According to WC, ordered Mg0.6Hg0.4S0.2Te0.8 (R3m) (under uniaxial strain of +2% in the [1-100] direction) has a calculated min. direct gap of 0.447 eV.

According to DFT (LDA), MoCo7 (P-6m2) has a near-Fermi-level density of states (DOS, window half-width ≈ 0.2 eV) of 1.121 states/eV per atom, a spin polarization ratio near the Fermi energy of 0.78 %, a G_VRH of 138.8 GPa, a VRH-averaged elastic modulus E of 358.0 GPa, an elastic tensor component C11 of 473.6 GPa and an elastic tensor component C12 of 198.8 GPa.

At the DFT-PBEsol level, Rb2LiI3Br6 (C2/m) shows a m_e* of 0.75 m₀.

At the DFT-PBEsol level, SmRh3B (Pm-3m) shows an elastic tensor component C44 of 57.69 GPa, a largest on-site spin moment of 5.157 μ_B, a Poisson's ratio (Hill) of 0.322, a longitudinal wave velocity of the polycrystalline aggregate of 5.200 km s⁻¹, a speed of sound (shear waves, polycrystal) of 2.666 km s⁻¹ and a θ_D from the mean sound velocity of 363.8 K.

According to DFT-HSE06, TaSn2TiO6 (Fm-3m) has a calculated electronic band gap of 0.00 eV.

At the DFT-r2SCAN level, Ni5CoFe4Mn2 (Pmm2) (under uniaxial strain of +1% in the [010] direction) shows a magnetization M of 1.89 Bohr magnetons per atom.

At the DFT-PBEsol level, Ir3CoMn4 (I4/mmm) shows a longitudinal wave velocity of the polycrystalline aggregate of 5.178 km s⁻¹, a speed of sound (shear waves, polycrystal) of 2.656 km s⁻¹ and a θ_D from the mean sound velocity of 377.0 K.

According to HSE12s, LiLa2CuO2S2 (P-4m2) has a volume of 17.1 Å^3/atom.